DFT results

We ran PET-OMat-S (machine-learned potential) on a nanosheet of SnGeTe3Se (remark: doubtful: the cell and its end members may not have kept one structure) and found that its alloy formation energy referenced to the corresponding SnGeSe4 and SnGeTe4 sheets is 15.05 meV per atom.